DFT results

| formula | space group | theory | result | lab value |
|---|---|---|---|---|
| rhombohedral CsKPbTiO₄ | R3 | DFT-r2SCAN | calculated min. direct gap 4.46 eV | - |
| rhombohedral Gd₁₂Al₁₆Hf₃O₄₈ | R3̄ | DFT-HSE06 | calculated min. direct gap 5.47 eV | - |
| CsScF4 | P-62m | DFT-HSE06 | calculated min. direct gap 8.95 eV | - |
| monoclinic KS₉ | C2 | DFT-HSE06 | calculated min. direct gap 2.71 eV | - |
| orthorhombic Cu₃PSe₂S₂ | Fmm2 | DFT-HSE06 | calculated min. direct gap 1.50 eV; calculated E_g (with SOC) 1.34 eV | - |
| triclinic ZrTiMo₂O₁₀ | P1̄ | DFT-HSE06 | calculated min. direct gap 3.42 eV | - |
| triclinic Sr₂Ca₂Be₃(SO₄)F₁₂ | P1 | DFT-HSE06 | calculated min. direct gap 8.50 eV | - |
| orthorhombic Sr₃AlSb₃ | Cmce | DFT-HSE06 | calculated min. direct gap 1.03 eV; calculated E_g (with SOC) 0.83 eV | band gap = 0.7 eV |
| Sc2In4O9 | P-3c1 | DFT-HSE06 | calculated min. direct gap 4.14 eV; calculated E_g (with SOC) 4.01 eV | - |
| Zn2Ge3O8 | P4332 | DFT-HSE06 | calculated min. direct gap 4.64 eV; crystal density 5.68 g/cm^3; energy above the lowest-energy combination of other phases 7 meV/atom | density = 5.72 g/cm³ (ordered spinel, X-ray density) |
| monoclinic Na₆SiO₄(O₂)₂ | P2₁/m | DFT-r2SCAN | calculated min. direct gap 0.22 eV | - |
| PbTi2O6 | C2/m | DFT-HSE06 | calculated min. direct gap 2.70 eV; calculated E_g (with SOC) 2.38 eV; crystal density 6.18 g/cm^3; energy above the lowest-energy combination of other phases 33 meV/atom | - |